Computed values

r2SCAN run on tetragonal W₂Si (space group I4/mcm, tetragonal), neutral Si-site vacancy (VSi), 24-atom host supercell finished: electronic DOS in a window of about ±0.4 eV centered on the Fermi energy = 0.569 states/eV per atom
PBEsol run on orthorhombic NiCo₃Fe₄ (space group Pmmm, orthorhombic), neutral Fe-site vacancy (VFe) (next to 6 Co and 2 Ni), 32-atom host supercell finished: electronic DOS in a window of about ±0.4 eV centered on the Fermi energy = 0.849 states/eV per atom, spin polarization ratio near the Fermi energy = -60.13 %, total magnetization of the cell = 63.85 μB, highest spin magnetic moment among all atomic sites = 2.763 μB
r2SCAN run on rhombohedral Ti₃Nb₂C₅ (space group R-3m, rhombohedral), neutral C-site vacancy (VC) (site 2 of 3), 40-atom host supercell finished: electronic DOS in a window of about ±0.4 eV centered on the Fermi energy = 0.280 states/eV per atom
LDA run on L12 FeNi₃ (space group Pm-3m, cubic), Re replacing Fe (ReFe), site fraction 1/8 finished: electronic DOS in a window of about ±0.4 eV centered on the Fermi energy = 1.087 states/eV per atom, spin polarization ratio near the Fermi energy = -48.67 %, total magnetization of the cell = 33.36 μB, highest spin magnetic moment among all atomic sites = 2.906 μB
HISS run on cubic CuAu₃ (space group Pm-3m, cubic), Pb replacing Au (PbAu), site fraction 1/24 finished: electronic DOS in a window of about ±0.4 eV centered on the Fermi energy = 0.239 states/eV per atom
PBEsol run on tetragonal Ru₅TiSi₄ (space group P4/mmm, tetragonal), Zn replacing Si (ZnSi) (site 2 of 2), site fraction 1/16 finished: electronic DOS in a window of about ±0.4 eV centered on the Fermi energy = 0.250 states/eV per atom
r2SCAN run on orthorhombic Sn₂Ir₂Ba (space group Cmme, orthorhombic), Rh replacing Ir (RhIr) (4-fold site), site fraction 1/12 finished: electronic DOS in a window of about ±0.4 eV centered on the Fermi energy = 0.579 states/eV per atom
SCAN+rVV10 run on Ba3Sc2O7 (space group I4/mmm), neutral Ba vacancy (12-fold site), 24-atom cell finished: electronic DOS in a window of about ±0.4 eV centered on the Fermi energy = 1.143 states/eV per atom
MS1 run on orthorhombic InY₃S (space group Cmcm, orthorhombic), Se replacing S (SeS), site fraction 1/6 finished: electronic DOS in a window of about ±0.4 eV centered on the Fermi energy = 0.730 states/eV per atom
HSE06 run on tetragonal Sc₄SiS₃ (space group I4/mmm, tetragonal) finished: electronic DOS in a window of about ±0.4 eV centered on the Fermi energy = 0.295 states/eV per atom
PBEsol+SOC run on SrCuMnSe3 (space group P21/m) finished: electronic DOS in a window of about ±0.4 eV centered on the Fermi energy = 0.398 states/eV per atom, highest spin magnetic moment among all atomic sites = 3.673 μB, magnitude of the largest atomic orbital magnetic moment = 0.027 μB
r²SCAN-L run on monoclinic Hf₅TiC₅N (space group P2/m, monoclinic) finished: electronic DOS in a window of about ±0.4 eV centered on the Fermi energy = 0.160 states/eV per atom
HSE06 run on trigonal VHf₃C₂As₂ (space group P3m1, trigonal), neutral Hf-site vacancy (v_Hf) (site 3 of 3), 32-atom host supercell finished: electronic DOS in a window of about ±0.4 eV centered on the Fermi energy = 0.363 states/eV per atom
r2SCAN run on CaNi5Al7 (space group Imm2), neutral Ca-on-Al antisite (next to 5 Al, 2 Ca and 5 Ni), 26-atom cell finished: electronic DOS in a window of about ±0.4 eV centered on the Fermi energy = 0.454 states/eV per atom
rev-vdW-DF2 run on trigonal ordered Ta₀.₅Nb₀.₅MoC (space group P3m1, trigonal), neutral B at an interstitial site (Bᵢ), 24-atom host supercell finished: electronic DOS in a window of about ±0.4 eV centered on the Fermi energy = 0.416 states/eV per atom
r2SCAN run on Zr5BN4 (space group I4/m) finished: electronic DOS in a window of about ±0.4 eV centered on the Fermi energy = 0.271 states/eV per atom
PBEsol run on hexagonal NiY₂Si₃ (space group P6/mmm, hexagonal), neutral Y-site vacancy (VY) (next to 12 Si), 24-atom host supercell finished: electronic DOS in a window of about ±0.4 eV centered on the Fermi energy = 0.411 states/eV per atom
mBEEF run on monoclinic Ti₃Hf₂Si₄ (space group P2₁/c, monoclinic), Zr replacing Hf (ZrHf), site fraction 1/8 finished: electronic DOS in a window of about ±0.4 eV centered on the Fermi energy = 0.569 states/eV per atom
r2SCAN run on A15 Mo₃Si, In replacing Si (InSi), dopant: In, 25% finished: electronic DOS in a window of about ±0.4 eV centered on the Fermi energy = 0.466 states/eV per atom
HSE06 run on tetragonal Sc₄Mg₅ (space group I4/mmm, tetragonal), In replacing Mg (InMg) (next to 8 Mg and 4 Sc), dopant: In, 5% finished: electronic DOS in a window of about ±0.4 eV centered on the Fermi energy = 0.654 states/eV per atom
BEEF-vdW run on trigonal Al₃NiCo₂ (space group P3m1, trigonal), neutral Al-site vacancy (VAl) (next to 6 Al, 3 Co and 3 Ni), 54-atom host supercell finished: electronic DOS in a window of about ±0.4 eV centered on the Fermi energy = 0.699 states/eV per atom, spin polarization ratio near the Fermi energy = -41.34 %, total magnetization of the cell = 24.06 μB, highest spin magnetic moment among all atomic sites = 1.606 μB
HISS run on La2Pt2SbP (space group P3m1) finished: electronic DOS in a window of about ±0.4 eV centered on the Fermi energy = 0.292 states/eV per atom
r²SCAN+D3(BJ) run on trigonal VW₃S₅Se₃ (space group P3m1, trigonal), neutral H at an interstitial site (Hᵢ), 36-atom host supercell finished: electronic DOS in a window of about ±0.4 eV centered on the Fermi energy = 0.099 states/eV per atom, spin polarization ratio near the Fermi energy = -21.61 %, total magnetization of the cell = 1.751 μB, highest spin magnetic moment among all atomic sites = 0.503 μB
r2SCAN run on cubic MoNb₂Ti (space group Fm-3m, cubic), Sn replacing Nb (SnNb), site fraction 1/32 finished: electronic DOS in a window of about ±0.4 eV centered on the Fermi energy = 1.296 states/eV per atom
r²SCAN-L run on cubic Al₁₆Rh₇Ti₆ (space group Fm-3m, cubic), Nb replacing Ti (NbTi), site fraction 1/6 finished: electronic DOS in a window of about ±0.4 eV centered on the Fermi energy = 0.460 states/eV per atom
r²SCAN+SOC run on tetragonal Y₄CS₃ (space group I4/mmm, tetragonal), I replacing S (IS) (site 1 of 2), site fraction 1/12 finished: electronic DOS in a window of about ±0.4 eV centered on the Fermi energy = 0.315 states/eV per atom
SOGGA run on tetragonal Ga₃Pt₁₂Mg (space group P4/mmm, tetragonal), neutral antisite Pt on the Ga sublattice (PtGa) (site 2 of 2), 32-atom host supercell finished: electronic DOS in a window of about ±0.4 eV centered on the Fermi energy = 0.779 states/eV per atom
r2SCAN run on orthorhombic Mo₅W₇ (space group Cmmm, orthorhombic), neutral W-site vacancy (VW) (site 1 of 3), 24-atom host supercell finished: electronic DOS in a window of about ±0.4 eV centered on the Fermi energy = 0.554 states/eV per atom
PBEsol run on tetragonal Nb₅Se₄ (space group I4/m, tetragonal), Bi replacing Nb (BiNb) (7-fold site), site fraction 1/15 finished: electronic DOS in a window of about ±0.4 eV centered on the Fermi energy = 0.552 states/eV per atom
LAK run on tetragonal GaMo₂W (space group P4₂/mmc, tetragonal) finished: electronic DOS in a window of about ±0.4 eV centered on the Fermi energy = 0.395 states/eV per atom
rMS-RPBEl run on YCu3Al2 (space group P6/mmm), neutral Y interstitial, 54-atom cell finished: electronic DOS in a window of about ±0.4 eV centered on the Fermi energy = 0.451 states/eV per atom
EV93 run on tetragonal VTiTa₃C₅ (space group I4mm, tetragonal) finished: electronic DOS in a window of about ±0.4 eV centered on the Fermi energy = 0.395 states/eV per atom